RPBE//r²SCAN+rVV10 run on GaF₃(011̄2) (5-fold-coordinated site), ligand transfer F* + B(CH3)3 → CH3* + BF(CH3)2, which hands CH3 to a top Ga atom (originally bonded to 5 F), 2.01 nm² cell (remark: not checked against measurements) finished: most strongly bound state energy found, relative to the isolated reactants = -0.24 eV, reaction energy from the strongest-bound state located to the separated products = 0.25 eV
RPBE//r²SCAN+rVV10 run on fluorine-passivated wurtzite ZnO(101̄0) with 11.9 fluorine atoms per nm², ligand transfer F* + MoO2Cl2 → Cl* + MoO2FCl, which hands Cl to a top Zn atom (originally bonded to 4 F and 1 O), 1.34 nm² cell (remark: not checked against measurements; the surface is metastable, as it has a lower form) finished: most strongly bound state energy found, relative to the isolated reactants = 0.11 eV
rev-vdW-DF2//r²SCAN+rVV10 run on α-AlF₃(011̄2) with one extra AlF₃ formula unit, ligand transfer F* + AlCl3 → Cl* + AlFCl2, which hands Cl to the added Al atom (originally bonded to 5 F), 1.92 nm² cell (remark: not checked against measurements) finished: most strongly bound state energy found, relative to the isolated reactants = -2.38 eV, reaction energy from the strongest-bound state located to the separated products = 2.45 eV
ωB97M-V//r²SCAN+rVV10 run on β-ZrF4(100), ligand transfer F* + TiBr4 → Br* + TiFBr3, which hands Br to a top Zr atom (originally bonded to 6 F), 1.54 nm² cell (remark: not checked against measurements) finished: most strongly bound state energy found, relative to the isolated reactants = -0.96 eV, reaction energy from the strongest-bound state located to the separated products = 1.02 eV